Computed values

[DFT (r2SCAN)] Cu2MgO4 (space group I41/amd): formation enthalpy = -1.25 eV per atom